First-principles data

r2SCAN meta-GGA predicts that an In atom (bonded to 5 O at 2.10 to 2.30 Å) in melt-quenched amorphous InGaZnO<sub>4</sub> (quench rate 270 K/ps) (quenched structure 5, no defects) (remark: such values missed their lab check, which had only other elements; a learned potential made the glass) has a quadrupole coupling constant C_Q of ¹¹⁵In of 201 MHz and a quadrupolar asymmetry of 0.81.